1. unmodified rhodium (111), ordered monolayer of the phosphonic acid C7H9O3P (R-PO(OH)2 → RPO3H* + ½ H2, R = benzyl), 4.02 molecules per nm², 2 per cell: rev-vdW-DF2 (remark: this kind of calculation missed its lab check; such changes were mostly too negative) WF shift vs. uncoated substrate -1.67 eV